## Pd2SiGe (Pmc21), (010) surface, 12.3 Å film
PBE results
remark: doubtful: it includes the strain energy of another functional's geometry
surface energy: 1.4 J/m2

## Al2NP (R3m), (11-20) surface, 6.9 Å film
PET-OMat-S+D3(BJ) (machine-learned potential) results
surface energy: 0.8 J/m2

## titanium tantalum silicide (TiTaSi4) (Amm2), (010)-oriented surface, film 3.5 angstroms in thickness
LDA results
remark: doubtful: it includes the strain energy of another functional's geometry
surface energy: 2.5 J/m2

## PdAu2 intermetallic (I4/mmm), (001)-oriented surface, film 11.8 angstroms in thickness
PBEsol results
remark: doubtful: it includes the strain energy of another functional's geometry
surface energy: 1.3 J/m2

## HfTiSi2C4 (P3m1), (11-20)-oriented surface, film 8.1 angstroms in thickness
rev-vdW-DF2 results
remark: doubtful: it includes the strain energy of another functional's geometry
surface energy: 1.8 J/m2

## GaAlNAs (R3m), (11-20)-oriented surface, film 7.1 angstroms in thickness
PBE results
surface energy: 0.1 J/m2

## TiO2(B) (C2/m), (100) surface, 11.5 Å film
r2SCAN results
surface energy: 0.9 J/m2
experiment: TiO2 (rutile, P42/mnm): mean surface energy 2.2 J/m² (anhydrous surface)

## WGeSi (I4mm), (110)-oriented surface, film 13.8 angstroms in thickness
PBEsol results
surface energy: 2.3 J/m2

## SnSiO4 (P-42_1m), (100)-oriented surface, film 6.8 angstroms in thickness
r2SCAN results
surface energy: 1.1 J/m2

## magnesium zinc telluride (MgZn4Te5) (R3m), (11-20)-oriented surface, film 6.6 angstroms in thickness
PET-OMAD-S (machine-learned potential) results
surface energy: 0.3 J/m2

## CaNi2Si2 (I4/mmm), (100) surface, 4.0 Å film
LDA results
surface energy: 1.7 J/m2

## LuAl3 intermetallic (P6_3/mmc), (10-10)-oriented surface, film 10.5 angstroms in thickness
r²SCAN+D4 results
remark: doubtful: it includes the strain energy of another functional's geometry
surface energy: 1.4 J/m2

## TiTaRu2 (Pmma), (100) surface, 6.7 Å film
MACE-MPA-0 (machine-learned potential) results
surface energy: 2.0 J/m2

## scandium indium nitride (Sc2InN3) (P2_1/m), (100)-oriented surface, film 5.5 angstroms in thickness
PBEsol results
surface energy: 2.4 J/m2

## rock-salt MgS (Fm-3m), (001)-oriented surface, film 15.7 angstroms in thickness
LDA results
remark: doubtful: it includes the strain energy of another functional's geometry
surface energy: 0.6 J/m2

## B20 CoSi (P213), (001) surface, 4.4 Å film
PBE results
surface energy: 1.9 J/m2